DFT results

formula  symmetry  system  functional  remark  calculated E$_g$ [eV]  measured
BaCdOTe  P6$_3$mc  -  DD-RSH-CAM  -  2.87  -
half-Heusler NbIrGe  F$\bar{4}$3m  -  HSE12s  -  1.36  -
Cu$_2$GeS$_2$Te  Imm2  uniaxial strain ε = -1% along [010]  GGA-PBEsol  doubtful: the gap is so narrow that the bands may be crossed or inverted  0.08  -
cinnabar-type HgTe  -  ε$_{biax}$ = +2% in the (11$\bar{2}$0) plane, all other strains zero  TASK  -  1.62  unstrained HgTe (F-43m): band gap 0.0 eV (300 K)